Computed values

We ran r²SCAN on a Zn atom (with a share of the trapped electrons; neighbours O at 1.95 Å; H at 1.67 Å; nearest metal In at 2.56 Å; 1.22 Å from the defect) at an O vacancy holding one H (charge -1; as H on metal; the missing O was bonded to 1 In and 2 Zn; nearest metals Zn at 1.2 Å, In at 1.9 Å, Zn at 2.1 Å, Ga at 3.1 Å and Zn at 3.7 Å) in a-InGaZnO4 (low density, 5.53 g/cc) (remark: such values missed their lab check; a learned potential made the glass; metals trap two of the electrons, and in HSE06 such forms are almost never as stable as charge +1; includes a lasting rearrangement of the glass) and found that its quadrupole coupling C_Q of ⁶⁷Zn is 40.8 MHz and its field-gradient asymmetry η is 0.10.